We ran r2SCAN+rVV10 on C14H32I4P2Se2 (P-1) and found that its hole mass (at 2° from b) is 0.92 m_e and its hole mass (at 7° from a) is 23 m_e.
When Cs6MoP4 (P6_3mc) is calculated with r2SCAN+rVV10, the hole mass (in the ab plane) is 1.9 m_e and the hole mass (along c) is 1.2 m_e.
When Ca2BiMnO6 (P21/m) is calculated with r2SCAN+U, the hole mass (along c) is 1.4 m_e, the hole mass (along b) is 3.0 m_e and the hole mass (normal to the bc plane) is 22 m_e.
We ran r²SCAN on Na2BeGeAs2 (P3m1) and found that its hole mass (in the ab plane) is 1.5 m_e and its hole mass (along c) is 0.30 m_e.
We ran r²SCAN on NaMnS2 (Pmn2_1) and found that its hole mass (along c) is 0.51 m_e, its hole mass (along a) is 1.6 m_e and its hole mass (along b) is 18 m_e.
We ran r2SCAN+rVV10 on C10H9ClN2O4 (Pc) and found that its hole mass (along c) is 1.4 m_e and its hole mass (along b) is 3.4 m_e.
We ran r²SCAN on SrLaScO4 (Cmc2_1) and found that its hole mass (along a) is 0.78 m_e, its hole mass (along c) is 1.6 m_e and its hole mass (along b) is 24 m_e.
We ran r²SCAN on SrO2 (Pnma) and found that its hole mass (along c) is 1.3 m_e, its hole mass (along a) is 1.3 m_e and its hole mass (along b) is 3.4 m_e.
When SnSO4 (P-1) is calculated with r2SCAN+rVV10, the hole mass (at 6° from b) is 0.62 m_e, the hole mass (at 18° from c) is 1.1 m_e and the hole mass (at 18° from the normal to the bc plane) is 2.8 m_e.
When LiP4N7 (Pmn2_1) is calculated with r²SCAN, the hole mass (along c) is 1.7 m_e, the hole mass (along b) is 8.3 m_e and the hole mass (along a) is 11 m_e.
We ran r2SCAN+rVV10 on InS (R3m) and found that its hole mass (in the ab plane) is 2.1 m_e and its hole mass (along c) is 0.16 m_e.
When BaNp(PO4)2 (C2/c) is calculated with r²SCAN, the hole mass (along b) is 12 m_e.